formula; space group; method; result
ScAuS2; P3m1; HSE06; theoretical VBM–CBM gap 2.26 eV
RbPbI3; I4/mcm; HSE06; "ρ_calc 4.625 g/cm^3; mean NN distance 3.334 angstrom; cell length a 8.695 angstrom; unit cell dimension c 12.79 angstrom; mean Rb-site bond distance (CN = 8) 4.100 angstrom"